Calculated properties

HfO$_{2}$ with vanadium on 12.5% of its cation sites and charge-compensating vacancies on 3.12% of its cation sites, in the polar orthorhombic Pca2_1 phase, fully relaxed, one Hf$_{27}$V$_{4}$O$_{64}$ special quasirandom structure (SQS), single-domain, x_1 along the long axis and x_3 along P, with P referenced to fluorite; DFT (r2SCAN) (remark: not checked against measurements); piezoelectric modulus d$_{33}$ -3.3 pm/V; piezoelectric modulus d$_{31}$ -10.3 pm/V; piezoelectric modulus d$_{32}$ 0.0 pm/V; piezoelectric modulus d$_{15}$ -10.2 pm/V; piezoelectric modulus d$_{24}$ 9.0 pm/V; piezoelectric strain coefficient d33,f of a laterally clamped film, along c -5.07 pm/V
clean Ru(0001), reaction RuO4 → RuO3* + O* at a full inhibitor layer of acetylacetone (enol) (bound by Hacac → C5H7O2* + ½ H2; 2.5 per nm²), less one molecule per cell,, 1.57 nm² periodic slab model; optB88-vdW//r2SCAN+rVV10 (remark: not checked against measurements; other bonds change too); final-state energy with products adsorbed, relative to reactants at infinite separation -5.37 eV
SiO$_{2}$ glass, reaction Si-O + HCl → Si-Cl + H-O of one molecule with one Si-O bond, single site chosen for a low-energy product: bond length 1.63 Å, Si under attack with 4 O neighbors, departing O with 2 Si neighbors and a bond angle of 143°; transition-state theory on r2SCAN+rVV10 (remark: not checked against measurements; a learned potential made the glass; may be several orders of magnitude too high; no tunnelling or back reaction); log₁₀ k (k in s⁻¹, from the reactant complex, 25 °C) -11.3; log10 of the rate in s⁻¹, normalized per bond, at the equilibrium gas loading for 1 bar and 25 °C -11.4
free-standing (11-20) film of 8 cation layers cut from hexagonal (P-3m1) La2O3, Miller indices referred to a 3.9 × 3.9 × 6.1 Å cell, clean surface; one-shot HSE06 on r2SCAN+rVV10 orbitals and geometries (remark: this method missed its lab check; the k-mesh can miss a band edge); mean bulk-based ionization potential (IP) of the top and bottom surfaces 5.08 eV
amorphous multicomponent oxide with In, Ga and Zn cations in a mole ratio of 1:3:6, O atom (neighbours Ga at 1.82 Å (which has 4 O), Zn at 2.00 Å (5 O), In at 2.19 Å (5 O); 2.64 Å from the defect) at an O vacancy (charge +1; the missing O was bonded to 1 Ga and 2 Zn; nearest metals Zn at 1.7 Å, Ga at 1.7 Å, Zn at 2.3 Å, Zn at 2.6 Å and Ga at 3.3 Å); LAK on r2SCAN geometries (remark: not checked against measurements; a learned potential made the glass; this form is never the stable one in HSE06); one-third of the trace of the ¹⁷O hyperfine tensor -32.6 MHz; smallest-magnitude ¹⁷O A-tensor principal component -23.2 MHz; principal ¹⁷O HFCC (middle in magnitude) -23.2 MHz; largest-magnitude principal component of the oxygen-17 hyperfine interaction -51.5 MHz
amorphous multicomponent oxide with In, Ga and Zn cations in a mole ratio of 1:1:2, 36 Zn atoms, quenched structure 2, no defects; HSE06 on r2SCAN geometries (remark: such values missed their lab check; a learned potential made the glass); mean absolute ⁶⁷Zn quadrupolar coupling constant C_Q over all sites 24.3 MHz; site-averaged magnitude of the ⁶⁷Zn NMR quadrupolar coupling C_Q (29 sites with 4 O in the first coordination shell) 24.2 MHz; site-averaged magnitude of the ⁶⁷Zn NMR quadrupolar coupling C_Q (5 sites with 5 O in the first coordination shell) 17.5 MHz
low-density amorphous InGaZnO$_{4}$ (5.53 g/cm³), O atom (bonded to 1 In and 3 Zn; 3.52 Å from the defect) at an O vacancy holding one H (charge +1; as H on metal; the missing O was bonded to 1 Ga and 2 Zn; nearest metals Zn at 2.1 Å, Ga at 2.2 Å, Zn at 2.5 Å, Zn at 3.3 Å and Ga at 3.8 Å); LAK on r2SCAN geometries (remark: such values missed their lab check; a learned potential made the glass; includes a lasting rearrangement of the glass); ¹⁷O quadrupolar coupling constant C_Q 1.52 MHz
gas-phase reaction Ti(N(CH3)2)4 + cyclo[CH2SiH2CH2SiH2] → Ti(CH2SiH2CH2SiH2N(CH3)2)(N(CH3)2)3, second reactant: a molecular model of a carbosilane ring of two Si; surface modeled: a low-k organosilicate; PBE0-D3(BJ)//ωB97X-D3(BJ) (remark: not checked against measurements); enthalpy of reaction at 298 K -61.2 kJ mol⁻¹
CuAl [C2/m], Ti on Al's site, the 2d Al site, cell with β = 125°; DFT (r2SCAN); point-defect relaxation volume from a 240-site supercell calculation 4.5 Å3; separation between the defect atom and its nearest Cu neighbour 2.43 Å; net atomic charge of the Ti defect atom from Bader analysis 1.26 e
zinc-blende InP [F-43m], vacancy of P, net spin 1 μB at charge 0 and 0 μB at charge -1; DD-r2SCAN (remark: one charge is never the lowest (negative U); such values missed their lab check); vertical emission energy for recombination of a conduction band electron with the defect in charge state 0 0.08 eV; optical ionization energy (vertical) for electron detrapping from charge -1 0.88 eV; vertical emission energy for radiative hole capture at charge state -1 0.60 eV; vertical valence-band-to-defect transition energy, initial charge 0 1.40 eV
GeSi3 [P-4m2], Rh on Ge's site, an ordered alloy; r2SCAN with HSE06 band edges (remark: less sure for a partly filled d or f shell; this method missed its lab check); (+1/0) thermodynamic transition level above the valence band edge 0.49 eV; (+1/0) thermodynamic transition level below the conduction band edge 0.43 eV; (0/−1) thermodynamic transition level above the valence band edge 0.81 eV; (0/−1) thermodynamic transition level below the conduction band edge 0.12 eV
substitutional Ti at the Ru site 4.2 Å below the Al/Ru-terminated RuAl(110) surface; rev-vdW-DF2 (remark: this method missed its lab check on pure metals); E$_{sub}$ (Ti replacing Ru, solid Ti and Ru as references) -0.06 eV
gas-phase DEA channel Te(SH)$_{2}$ + e⁻ → Te(SH) + SH⁻; PBE0-D3(BJ)//ωB97X-D3(BJ) (remark: not checked against measurements); thermochemical threshold E$_{th}$(0 K) 0.02 eV
amorphous In$_{3}$GaZn$_{2}$O$_{8}$ capped with amorphous Al$_{2}$O$_{3}$, Zn atom (bonded to 4 O at 1.90 to 2.11 Å; 7.1 Å into the amorphous In3GaZn2O8 from the interface) in a stack; r2SCAN ΔSCF on HSE06 geometries (remark: atoms' shifts narrowly missed their lab check; one small model of the interface); core-level shift (CLS) of Zn 2p from its mean binding energy at interior sites of the amorphous In$_{3}$GaZn$_{2}$O$_{8}$ 0.33 eV
molybdenum monophosphide [P$\bar{6}$m2, hexagonal], freestanding 0.8 nm (0001) film, 5-atomic-layer slab, Mo termination on both surfaces, ordered F overlayer adsorbed on the upper one at a coverage of 5.5 atoms/nm²; RPBE on rescaled r2SCAN geometries; N(E$_{F}$) per atom of the conductor 1.11 states/(eV atom)
(CH$_{3}$)$_{3}$CNH* → (CH$_{3}$)$_{3}$CN* + H* on Mo(110); RPBE//rev-vdW-DF2; barrier height from the adsorbed reactant to the transition state 0.35 eV